orthorhombic Ag3 Au1 Pd2 (space group Cmmm); DFT (r2SCAN); principal EFG component V_zz at the Au site: 8.98 ×10²¹ V/m²; EFG asymmetry parameter η at the Au site: 0.02
33R-SiC, hole carriers; HSE06 with spin–orbit coupling; maximum PF/τ at 600 K: 30 ×10¹⁰ W/(m K² s)
HfAu2Zn8 (space group Immm), 197Au Mössbauer spectrum; DFT (r2SCAN); Au quadrupole splitting: -1.39 mm/s; principal EFG component V_zz at the Au site: -13.1 ×10²¹ V/m²; EFG asymmetry parameter η at the Au site: 0.08
hexagonal Al3 Ir2 Pt1 Zr3 (space group P6̄2m); DFT (r2SCAN); size of the Ir NMR quadrupolar coupling C_Q: 885 MHz; maximum iridium nuclear quadrupole resonance (NQR) frequency: 442 MHz; principal EFG component V_zz at the Pt site: 20.8 ×10²¹ V/m²; EFG asymmetry parameter η at the Pt site: 0.00
ε-Ag₂V₄O₁₁, vanadium self-interstitial, Δμ from equilibrium with the host's decomposition products; r2SCAN with HSE06 band edges (remark: further charges may be stable); midgap formation energy: -0.95 eV
tetragonal As4 Mg1 Sn2 Zn1 (space group I4̄), tin vacancy defect (Vac_Sn), crystallographic site 2d, (x, y, z) = (0, 0.5, 0.75); hybrid DFT (HSE06) (remark: further charges may be stable); (+2/0) charge transition level above the VBM: 0.07 eV; (+2/0) charge transition level below the CBM: 0.91 eV
Ca2AuIn (space group P4/mmm); DFT (r2SCAN); size of the Au NMR quadrupolar coupling C_Q: 20.3 MHz; maximum gold nuclear quadrupole resonance (NQR) frequency: 10.2 MHz
ScFeCo2 (space group R-3m); r2SCAN with spin–orbit coupling; MAE/V: -0.41 MJ/m³; magnetic anisotropy ΔE: -0.047 meV per magnetic atom
triclinic I6 Mg2 Sc1 (space group P1̄); r2SCAN+rVV10; net spin moment: 0.11 μB/atom
triclinic Ba3 O18 P4 V2 (space group P1̄), silicon substituting for vanadium (Si_V), Δμ from equilibrium with the host's decomposition products; r2SCAN with HSE06 band edges; E_f(q = +2, E_F = E_VBM): 1.37 eV; E_f(q = +1, E_F = E_VBM): 1.03 eV; E_f(q = 0, E_F = E_VBM): 2.00 eV; E_f(q = -1, E_F = E_VBM): 4.30 eV
In₀.₂₅Al₀.₆₂₅Ga₀.₁₂₅N–GaN heterointerface, (0001) orientation, at the in-plane lattice constant of GaN; HSE06 with spin–orbit coupling (remark: this method failed a lab check: barrier for holes); valence band offset E_v(In₀.₂₅Al₀.₆₂₅Ga₀.₁₂₅N) − E_v(GaN): -0.210 eV
ScNi4Pt (space group F-43m); DFT (r2SCAN); spin-wave stiffness coefficient: 474 meV Å²; exchange stiffness parameter: 4.7 pJ/m